Computed values

According to r2SCAN, a K dopant on a Cs site in Cs₂WClBr₅ in I4mm (substituted fraction x = 1/8) has a DOS near E_F (about ±0.4 eV) of 0.847 states/eV per atom. According to LDA, Hf3PtCu2Zn3 in P-62m has a DOS near E_F (about ±0.4 eV) of 0.741 states/eV per atom. According to r2SCAN, a vanadium dopant on a Cr site in WMo₂Cr in P4/mmm (substituted fraction x = 1/8) has a DOS near E_F (about ±0.4 eV) of 0.588 states/eV per atom. According to HSE06, a C dopant on a N site (site 4 of 4) in ZrTi₂N₃ in P3̄m1 (substituted fraction x = 1/24) has a DOS near E_F (about ±0.4 eV) of 0.299 states/eV per atom. At the r2SCAN+rVV10 level, a neutral vacancy on the Mn sublattice in Nb₂CrMn in P4/mmm (periodic cell with 32 atoms) shows a DOS near E_F (about ±0.4 eV) of 0.780 states/eV per atom. At the HSE06 level, a Pd dopant on an Ag site in LaAu₄AgGa₂ in R3̄m (substituted fraction x = 1/4) shows a DOS near E_F (about ±0.4 eV) of 0.313 states/eV per atom. At the r2SCAN level, ZrTiNbN₃ in C2/c shows a DOS near E_F (about ±0.4 eV) of 0.408 states/eV per atom. At the rev-vdW-DF2 level, a neutral Se interstitial in Hf3ZrSe6Te2 in P2/m (24-atom cell) shows a DOS near E_F (about ±0.4 eV) of 0.131 states/eV per atom. According to PBEsol, Ca₂Rh₄NiB₄ in Fmmm has a DOS near E_F (about ±0.4 eV) of 0.189 states/eV per atom. According to r2SCAN, Zr6MoW3 in Amm2 has a DOS near E_F (about ±0.4 eV) of 1.320 states/eV per atom and a mixing enthalpy with respect to I4/mmm Zr₃W₂ and I4/mmm Zr₃Mo₂ of 0.266 meV atom⁻¹. At the rMS-RPBEl level, a neutral vacancy on the Au sublattice (4-fold site) in Au₄AlP₁₀ in R3m (periodic cell with 30 atoms) shows a DOS near E_F (about ±0.4 eV) of 0.237 states/eV per atom. At the OFR2 level, BaPd₂PSb in I4/mmm shows a DOS near E_F (about ±0.4 eV) of 0.440 states/eV per atom. At the HSE06+D3(BJ) level, Zn substituting for Ga (3-fold site) in GaB3N2P2 in Cm (1 in 4) shows a DOS near E_F (about ±0.4 eV) of 0.022 states/eV per atom. According to r2SCAN, an Au dopant on a Pd site (site 3 of 4) in WPd₉Zn₂ in P4/mmm (with 11.1% gold) has a DOS near E_F (about ±0.4 eV) of 0.464 states/eV per atom. At the r2SCAN-L level, Ta4N5 in I4/m shows a DOS near E_F (about ±0.4 eV) of 0.195 states/eV per atom. At the r2SCAN level, a neutral Hf vacancy (next to 12 Al and 4 Hf) in Hf3NbAl8 in R3m (48-atom cell) shows a DOS near E_F (about ±0.4 eV) of 0.397 states/eV per atom.